First-principles data

Formula & Functional & Result \\
\hline
tetragonal BaTiO₃(100) covered by ZnCr₂O₄(100) & r2SCAN+rVV10 & work of separation 2.12 J/m²; shortest distance across 1.90 Å; interface dipole 1.27 eV \\
SrWO₄(101) covered by hexagonal CdS(10-10) & r2SCAN+rVV10 with HSE06 band edges & valence offset (film less substrate) 1.79 eV; conduction offset (film less substrate) -1.97 eV \\
interface of GaAs with AlP on a (110) GaAs₀.₀₆₂₅P₀.₉₃₇₅ substrate & HSE06 + SOC & electron barrier from the first layer into the second -0.334 eV; hole barrier from the first layer into the second 1.39 eV; theoretical first layer's gap 1.17 eV; theoretical second layer's gap 2.22 eV \\
CdTe(110) covered by hexagonal BN(0001) & r2SCAN+rVV10 with HSE06 band edges & valence offset (film less substrate) -1.40 eV; conduction offset (film less substrate) 2.83 eV \\